Simulation summary

Task: estimate the ωB97M-V/SMD//B3LYP-D4 result for Si–H bond cleavage in SiHF2-H by HF2⁻ in aqueous solution (associative pathway, 3 additional explicit waters, etchant concentration 1 mol/L) (remark: this method missed its lab check).
Answer: relative electronic energy of the pre-reactive complex (separated reactants set to zero) -18.3 kJ/mol, electronic energy change from the separated reactants to the first intermediate (adduct) -69.1 kJ/mol, electronic energy of the second transition state relative to the separated reactants (Si-F forms and H transfer) -42.3 kJ/mol, electronic energy of the addition intermediate Int2 relative to the separated-reactant asymptote -50.3 kJ/mol, electronic energy of the third transition state relative to the separated reactants (Si-H breaks and H transfer) -33.5 kJ/mol and electronic energy of the product complex relative to the isolated reactants -154.9 kJ/mol

Q: What does r2SCAN+rVV10//rev-vdW-DF2 give for splitting of CH3CCHC* into CH3C* + CHC* on the mixed nickel/silicon-terminated NiSi(111) surface (remark: not checked against measurements)?
A: The reaction energy at infinite separation of the adsorbed species is 0.76 eV.

Task: estimate the HSE06 result for magnesium in an interstitial position (Mg(i)) in rhombohedral YOF (remark: this charge state isn't settled).
Answer: shortest Mg–O bond length, q = +2 2.09 Å and shortest Mg–O bond length, q = 0 2.08 Å

Task: estimate the r2SCAN+rVV10 result for polar orthorhombic (Pca21) Hf0.5Zr0.5O2 with Ce on 6.25% of the cation sites ((111) film at -2% biaxial strain, one quasi-random Hf15Zr15Ce2O64 cell, uniform polarization reversal with oxygen crossing the cation planes, through Pbcm) (remark: not checked against measurements).
Answer: ferroelectric switching energy barrier 129.7 meV per formula unit, ΔE(reversed − initial), same dopant site occupancy 5.8 meV per formula unit, ½ΔP on switching, c-axis component 66.4 μC cm⁻² and spontaneous polarisation normal to the film surface, P_s,⊥ 39.6 μC cm⁻²

Q: What does r2SCAN+rVV10 give for ZnO (wurtzite), Ge content 4.17% of cation sites, compensating cation vacancies 4.17% of cation sites (zero external stress, random alloy modelled by one Zn44Ge2O48 SQS, no domain walls) (remark: not checked against measurements)?
A: The stress-form piezoelectric constant (e33) is 1.32 C/m2, the stress-form piezoelectric constant (e31) is -0.67 C/m2, the stress-form piezoelectric constant (e15) is -0.50 C/m2 and the effective e31 of a clamped film is -1.34 C/m2.

Q: What does HISS give for two H trapped at one O vacancy in amorphous In–Ga–Zn–O with an In:Ga:Zn cation ratio of 5:1:6 (mean over sites, E_F = E_c, versus ½O2 and ½H2) (remark: a learned potential made the glass; not checked against measurements; some of its traps are shallow in r2SCAN, and may ionise in a larger cell)?
A: The formation energy in charge state 0 is 3.58 eV.

Task: estimate the LAK on r2SCAN geometries result for an In atom (neighbours O at 2.07, 2.09, 2.09, 2.17 and 2.42 Å; nearest metal Zn at 2.88 Å; 4.97 Å from the defect) at an O vacancy (charge +1; the missing O was bonded to 1 In and 3 Zn; nearest metals In at 1.8 Å, Zn at 1.9 Å, Zn at 2.2 Å, Zn at 2.6 Å and Zn at 3.3 Å) in amorphous indium-zinc oxide (1:1 In:Zn) (remark: not checked against measurements; a learned potential made the glass; it may ionize in a larger cell; the isotropic part lacks core polarization; this form is never the stable one in HSE06).
Answer: isotropic hyperfine interaction with the indium-115 nucleus 63.5 MHz, principal ¹¹⁵In hyperfine coupling constant of least magnitude 61.4 MHz, principal hyperfine parameter A_ii of ¹¹⁵In (second largest in magnitude) 61.6 MHz and largest-magnitude eigenvalue of the In-115 hyperfine matrix 67.5 MHz

Task: estimate the PBEsol ΔSCF on HSE06 geometries result for a Hf atom (bonded to 7 O at 2.08 to 2.42 Å; 6.0 Å into the amorphous HfO2 from the interface) in a stack of a-HfO2/a-SiO2 stack (model 2) (remark: atoms' shifts narrowly missed their lab check; one small model of the interface; the frozen core made Hf's shifts 21% too large in test molecules).
Answer: Hf 4f core-level shift with respect to the mean binding energy in the a-HfO2 interior -0.07 eV, Hf 4f binding energy shift without final-state screening, measured from the average line inside the amorphous HfO2 -0.05 eV and Hf 4f final-state shift vs. the mean BE inside the a-HfO2 layer -0.02 eV

Q: What does r²SCAN give for monoclinic (P21/c) HfO2 (clamped to the polar phase's (011) plane at +3% biaxial strain, in its own lowest orientation) (remark: not checked against measurements)?
A: The shortest pseudocubic lattice parameter is 4.903 Å, the length of the middle pseudocubic axis is 5.057 Å and the max(a_pc, b_pc, c_pc) is 5.404 Å.

Q: What does HSE06 on r2SCAN+rVV10 geometries give for a slab model of the orthorhombic Pca21 ZrO2 (010) surface (free-standing, 8 cation layers) (polar axis [001], H2O-covered surfaces (2 H2O/27 Å² each)) (remark: the same calculation in r2SCAN+rVV10 missed its lab check)?
A: The specific surface energy (mean of both faces, relative to the crystal and free H2O at 0 K) is -0.06 J/m^2 and the integral adsorption energy per H2O, starting from the uncovered film (negative for exothermic uptake) is -1.508 eV.

Task: estimate the B2GP-PLYP-D3(BJ)//ωB97X-D3(BJ) result for the gas-phase ion-pair formation e⁻ + Si(iPr)4 → Si(iPr)3⁺ + iPr⁻ + e⁻ (remark: not checked against measurements).
Answer: thermodynamic threshold energy at 0 K 9.63 eV

Q: What does DD-PBE0 on r2SCAN geometries give for an extra Ga atom in hydrogenated amorphous silicon nitride (SiN:H) with 20% H (charge +3, Fermi level at mid-gap, mean over cells' lowest sites) (remark: not checked against measurements; the glass is a bond-switching model; the glass settled further in some cells; the guest binds to a flaw of the glass in some cells)?
A: The solution energy relative to a free Ga atom is 1.60 eV.

Task: estimate the PBEsol on HSE06 geometries result for the model's 16 N atoms bonded to two Al and two Ga in the Al0.25Ga0.75N in a stack of (0001) Al0.25Ga0.75N capped with Al2O3 (remark: atoms' shifts narrowly missed their lab check; one small model of the interface; the glass has partly ordered).
Answer: mean N 1s chemical shift (initial state) from the average binding energy in the bulk-like Al0.25Ga0.75N region -0.23 eV, min ΔE_B(N 1s, initial state) relative to the Al0.25Ga0.75N interior mean -0.42 eV and maximum nitrogen 1s binding-energy shift neglecting final-state relaxation, relative to the Al0.25Ga0.75N-interior mean 0.03 eV

Task: estimate the r2SCAN-D4//ωB97X-D3(BJ) result for the gas-phase dissociative electron attachment e⁻ + S(OH)(OEt) → S(OEt) + OH⁻ (remark: not checked against measurements).
Answer: thermodynamic threshold energy at 0 K 1.38 eV

Q: What does RPBE//r2SCAN+rVV10 give for the reaction H(surface) + HCl(g) → Cl(surface) + H2(g) on mixed H/Cl-terminated Si(110), made from the one-H-per-top-Si-atom surface by replacing 2.4 H per nm² with Cl (1.25 nm² surface cell) (remark: r2SCAN+rVV10 missed its lab check on metals)?
A: The mean energy change of the reaction on going from zero to this coverage is -0.55 eV and the average reaction energy from 0.8 per nm² to this coverage is -0.54 eV.

Q: What does r²SCAN give for the 10 O atoms (those within 4 Å of the defect) at an O vacancy (charge 0; the missing O was bonded to 1 In, 1 Ga and 1 Zn; nearest metals In at 1.6 Å, Ga at 1.7 Å, Zn at 2.2 Å, Zn at 3.0 Å and Ga at 3.6 Å) in amorphous InGaZnO4 (remark: not checked against measurements; a learned potential made the glass)?
A: The average initial-state O 1s core-level binding energy shift relative to the same atoms in the defect-free structure is 0.06 eV.

Task: estimate the rev-vdW-DF2 result for IrCl(CO)3* -> Ir(CO)3* + Cl* on IrSi(011) with Si termination, in the b < a < c setting (remark: it probably has a faster way to split).
Answer: TS Ir···Cl distance (bond cleavage) 2.86 Å, ν_imag of the transition state (magnitude, slab frozen) 35 1/cm, Bader charge on the adsorbate in the transition state (net) -1.38 e and ZPE correction to the forward barrier 0.01 eV

Q: What does rev-vdW-DF2//r2SCAN+rVV10 give for AlCl3 adsorbed on amorphous SiO2 with 2.1 OSiMe3 and 2.1 OH per nm² (molecular adsorbate, areal density 0.69 nm⁻²) (remark: not checked against measurements; distant slab atoms move, so it may depend on the cell's size; one small patch, and a learned potential made the glass; counts from the monomer, though the vapour can be largely dimers; the surface is metastable, as it has a lower form)?
A: The ΔE_ads (negative means binding) is -1.47 eV.

Q: What does rev-vdW-DF2 on r2SCAN+rVV10 geometries give for one triplet O2 molecule in borophosphosilicate glass (BPSG) with 3 B and 2 P atoms per 14 Si atoms (Si28B6P4O75 cell) (deepest energy well in a single cell, centered 3.01 Å from the closest atom of the undisturbed matrix, with a closest O–O contact of 3.05 Å) (remark: not checked against measurements; the glass is a bond-switching model; the search can miss sites where the gas takes an electron or reacts)?
A: The E_sol (vs. free gas, < 0 if bound) is -0.24 eV.

Q: What does r2SCAN+rVV10//rev-vdW-DF2 give for TiBr4 adsorbed on Si-terminated C49-TiSi2(021) (axes a < c < b) (remark: the same calculation in rev-vdW-DF2 missed its lab check; some starts fell apart, so it may be short-lived)?
A: The binding energy to the surface (negative if bound) is -0.53 eV and the formation energy (reference species: Ti(s), HBr(g), H2(g)) is -5.70 eV.

Q: What does r²SCAN give for O-deficient, Lu-doped monoclinic Hf0.5Zr0.5O2 (P21/c), 6.25% of cation sites holding Lu and 1.56% of O sites empty for charge neutrality (coherent with the (001) plane of the polar phase at +2% biaxial strain, in its own most stable orientation, one SQS supercell (Hf15Zr15Lu2O63)) (remark: not checked against measurements)?
A: The theoretical bandgap energy (counting any defect levels) is 3.89 eV.

Q: What does PBEsol + Landauer transport give for the Σ17 (410)[001] symmetric tilt grain boundary in rock-salt TiN (remark: the same calculation in r2SCAN missed its lab check on pure metals' clean boundaries)?
A: The specific resistance is 2.61 fΩ m², the 1 − T̄ (T̄ = mean electron transmission probability) is 75.3 % and the Landauer conductance per unit area is 0.2882 ×10¹⁵ S/m².

Q: What does r²SCAN give for Zn at the Σ5 (310)[001] symmetric tilt grain boundary in fcc Cu (one solute atom per 0.81 nm²) (remark: this method missed its lab check)?
A: The minimum segregation energy over all sites, relative to a substitutional site in bulk Cu (negative if bound) is -0.18 eV.

Q: What does HSE06-D3(BJ)//r2SCAN+rVV10 give for the ligand transfer F* + AlCl(CH3)2 → CH3* + AlFCl(CH3), which hands CH3 to the added Al atom (originally bonded to 5 F; already with 2 CH3 in place of as many F) on α-AlF3(01-12) + 1 AlF3 (1.92 nm² surface cell) (remark: not checked against measurements)?
A: The initial-state adsorption energy E_ads (negative values indicate binding) is -2.21 eV.

Task: estimate the r2SCAN-D4//ωB97X-D3(BJ) result for gaseous RhH2F (name: fluorodihydridorhodium) (remark: not checked against measurements; a species has a lower, rearranged form; a ground state's spin is unsure).
Answer: adiabatic ionization potential with rearrangement of the cation 9.43 eV

Task: estimate the ωB97M-V without VV10//ωB97X-D3(BJ) result for gaseous AlH(OSiMe3) (name: hydrido(trimethylsiloxo)aluminium) (remark: not checked against measurements).
Answer: mean static electronic polarizability ⟨α⟩ 15.4 Å³

Task: estimate the r2SCAN-D4/SMD//B3LYP-D4 result for the aqueous cleavage of the Si-N bond of Si(NH2)2F-NHSiH3 (a cluster model of silicon nitride) by water (helped by H2PO4⁻) (3 further explicit waters, etchant at 1 mol/L, an alternative to the lowest path found, associative path) (remark: this method missed its lab check; ωB97M-V's Si-N barriers are far below those from measured etch rates).
Answer: activation free energy at 25 °C (largest rise from the reactants or any earlier minimum) 40.4 kJ/mol

Q: What does r2SCAN+rVV10 give for one Rh atom on defect-free freestanding single-layer 1H-WS2 (at the transition state for crossing the sheet)?
A: The perpendicular distance from the mid-plane of the sheet is 0.53 Å, the Rh Bader charge is 0.04 e, the atomic moment of rhodium by Hirshfeld analysis is 0.32 Bohr magnetons, the total magnetic moment is 1 Bohr magnetons, the minimum Rh–S separation is 2.28 Å and the minimum Rh–W separation is 2.41 Å.

Task: estimate the r2SCAN + Boltzmann transport with a constant relaxation time result for SnNb3S6 [P6_322] (after r2SCAN structural relaxation) (remark: this method missed its lab check on Hall coefficients for a constant mean free path; so anisotropic that a polycrystal's value can lie far from the mean).
Answer: normal Hall coefficient at 295 K (low field along a, negative for n-type conduction) 4.53 ×10⁻¹⁰ m³/C, ordinary weak-field Hall coefficient at 295 K with the field along the c axis (negative for electron-like carriers) 14.2 ×10⁻¹⁰ m³/C and ordinary Hall coefficient R_0 in the weak-field limit at 295 K, averaged over directions (negative for electron-like carriers) 7.77 ×10⁻¹⁰ m³/C

Q: What does HSE06 ΔSCF on r2SCAN geometries give for the boron–oxygen complex (B(Si)–O(i)) in β-Si3N4 [P6_3/m] (charge -1, atom: B with 4 N at 1.57 to 1.65 Å, part of the defect) (remark: such values missed their lab check, which had only other elements)?
A: The B 1s core-level binding energy shift relative to substitutional B on the Si site in charge state -1 is 0.04 eV.

Q: What does PBEsol give for the band of the O-H stretch of hydrogen-bonded OH bonded to two Al (2 modes per cell) at the reacting site before the step O-H* + Hf(MeCp)2Me(OMe) → O-Hf(MeCp)2(OMe)* + CH4 on surface-hydroxylated α-Al2O3(0001) with bridge-bonded OH at an areal density of 15.3 nm⁻² (cell area 1.4 nm²)?
A: The average interatomic distance in the bonds that stretch is 0.989 Å.

Q: What does r²SCAN give for an O atom (bonded to 3 In; 2.47 Å from the defect) at interstitial H (charge +1; as a hydroxyl; nearest metals In at 2.5 Å, In at 2.6 Å, In at 2.6 Å, In at 2.9 Å and In at 3.1 Å) in a-InGaZnO (In:Ga:Zn = 10:1:1) (remark: such values missed their lab check; a learned potential made the glass)?
A: The C_Q(¹⁷O) is 5.10 MHz and the EFG asymmetry parameter η is 0.56.